{"formula": "β-Nb2C", "xc": "r²SCAN", "remark": "without LO-TO splitting", "highest Γ-point phonon frequency [cm^-1]": 640}
{"formula": "trigonal strontium bismuth niobium oxide SrBiNbO6", "sg": "P-31c, no. 163", "xc": "r²SCAN", "remark": "without LO-TO splitting", "highest Γ-point phonon frequency [cm^-1]": 690}
{"formula": "Rh3Te4", "sg": "C2/m", "xc": "r²SCAN", "remark": "without LO-TO splitting", "highest Γ-point phonon frequency [cm^-1]": 193}
{"formula": "orthorhombic copper magnesium cobalt oxide CuMg14CoO16", "sg": "Pmmm, no. 47", "xc": "r2SCAN+U", "remark": "has imaginary modes; without LO-TO splitting", "highest Γ-point phonon frequency [cm^-1]": 632}
{"formula": "BaAg2TiF8", "sg": "P2/m", "xc": "r²SCAN", "remark": "without LO-TO splitting", "highest Γ-point phonon frequency [cm^-1]": 590}
{"formula": "RhTe6Br3", "sg": "R-3c", "xc": "r2SCAN+rVV10", "remark": "without LO-TO splitting", "highest Γ-point phonon frequency [cm^-1]": 206}
{"formula": "monoclinic barium tin bismuth arsenide Ba2SnBiAs", "sg": "P2_1/m, no. 11", "xc": "r2SCAN+rVV10", "remark": "without LO-TO splitting", "highest Γ-point phonon frequency [cm^-1]": 217}
{"formula": "orthorhombic La-Pt-Al compound LaPtAl", "sg": "Pnma, no. 62", "xc": "r²SCAN", "remark": "without LO-TO splitting", "highest Γ-point phonon frequency [cm^-1]": 268}
{"formula": "AgPtF6", "sg": "P-1", "xc": "r²SCAN", "remark": "without LO-TO splitting", "highest Γ-point phonon frequency [cm^-1]": 613}
{"formula": "ZnVF5", "sg": "C2/c", "xc": "r2SCAN+U", "remark": "has imaginary modes; without LO-TO splitting", "highest Γ-point phonon frequency [cm^-1]": 623}
{"formula": "pyrite-type IrO2", "xc": "r²SCAN", "remark": "without LO-TO splitting", "highest Γ-point phonon frequency [cm^-1]": 686, "measured": "IrO2 (rutile, P42/mnm): highest zone-centre phonon 752 cm⁻¹ (A1g, highest of Raman-active modes only, Raman scattering)"}
{"formula": "tetragonal YBiP2O8", "sg": "I-4m2, no. 119", "xc": "r²SCAN", "remark": "without LO-TO splitting", "highest Γ-point phonon frequency [cm^-1]": 1055}
{"formula": "rhombohedral zinc hafnium oxide ZnHfO3", "sg": "R-3c, no. 167", "xc": "r²SCAN", "remark": "has imaginary modes; without LO-TO splitting", "highest Γ-point phonon frequency [cm^-1]": 752}
{"formula": "α-MnF4", "xc": "r2SCAN+U", "remark": "without LO-TO splitting", "highest Γ-point phonon frequency [cm^-1]": 766}
{"formula": "monoclinic Dy3SbO3", "sg": "C2/m, no. 12", "xc": "r²SCAN", "remark": "without LO-TO splitting", "highest Γ-point phonon frequency [cm^-1]": 552}
{"formula": "YBiO4", "sg": "C2/c", "xc": "r²SCAN", "remark": "without LO-TO splitting", "highest Γ-point phonon frequency [cm^-1]": 641}
{"formula": "Au2InGaO6", "sg": "C2/c", "xc": "r²SCAN", "remark": "without LO-TO splitting", "highest Γ-point phonon frequency [cm^-1]": 747}
{"formula": "trigonal Bi2Ba3TeO9", "sg": "P-3c1, no. 165", "xc": "r²SCAN", "remark": "without LO-TO splitting", "highest Γ-point phonon frequency [cm^-1]": 664}
{"formula": "tetragonal barium praseodymium manganese sulfide BaPr2MnS5", "sg": "I4/mcm, no. 140", "xc": "r²SCAN", "remark": "without LO-TO splitting", "highest Γ-point phonon frequency [cm^-1]": 385}
{"formula": "monoclinic zinc molybdenum oxide ZnMo2O7", "sg": "P2_1, no. 4", "xc": "r²SCAN", "remark": "without LO-TO splitting", "highest Γ-point phonon frequency [cm^-1]": 1003}
{"formula": "orthorhombic La3SbO7", "sg": "Cmcm, no. 63", "xc": "r²SCAN", "remark": "without LO-TO splitting", "highest Γ-point phonon frequency [cm^-1]": 725}
{"formula": "K2WCl6", "sg": "C2/m", "xc": "r2SCAN+U+rVV10", "remark": "without LO-TO splitting", "highest Γ-point phonon frequency [cm^-1]": 349}
{"formula": "monoclinic Al2Cu2Se3S", "sg": "C2, no. 5", "xc": "r²SCAN", "remark": "without LO-TO splitting", "highest Γ-point phonon frequency [cm^-1]": 412}
{"formula": "triclinic AuSeO3", "sg": "P-1, no. 2", "xc": "r2SCAN+rVV10", "remark": "without LO-TO splitting", "highest Γ-point phonon frequency [cm^-1]": 827}
{"formula": "monoclinic platinum tin oxide Pt2SnO6", "sg": "C2/m, no. 12", "xc": "r2SCAN+rVV10", "remark": "without LO-TO splitting", "highest Γ-point phonon frequency [cm^-1]": 606}
{"formula": "aurivilliusite (Hg2OI)", "xc": "r2SCAN+rVV10", "remark": "without LO-TO splitting", "highest Γ-point phonon frequency [cm^-1]": 514}
{"formula": "orthorhombic scandium zirconium fluoride Sc2ZrF11", "sg": "Ibam, no. 72", "xc": "r²SCAN", "remark": "has imaginary modes; without LO-TO splitting", "highest Γ-point phonon frequency [cm^-1]": 629}
{"formula": "monoclinic lanthanum bismuth indium telluride LaBiIn2Te4", "sg": "P2/m, no. 10", "xc": "r2SCAN+rVV10", "remark": "without LO-TO splitting", "highest Γ-point phonon frequency [cm^-1]": 138}
{"formula": "hexagonal Lu-Ni-Pb compound LuNiPb", "sg": "P-62m, no. 189", "xc": "r²SCAN", "remark": "has imaginary modes; without LO-TO splitting", "highest Γ-point phonon frequency [cm^-1]": 178}
{"formula": "monoclinic iron fluoride FeF4", "sg": "P2_1/c, no. 14", "xc": "r2SCAN+U+rVV10", "remark": "without LO-TO splitting", "highest Γ-point phonon frequency [cm^-1]": 781}
{"formula": "orthorhombic barium strontium palladium oxide BaSr2PdO5", "sg": "Immm, no. 71", "xc": "r²SCAN", "remark": "has imaginary modes; without LO-TO splitting", "highest Γ-point phonon frequency [cm^-1]": 558}
{"formula": "monoclinic Ga2TeSe2", "sg": "Cc, no. 9", "xc": "r2SCAN+rVV10", "remark": "without LO-TO splitting", "highest Γ-point phonon frequency [cm^-1]": 281}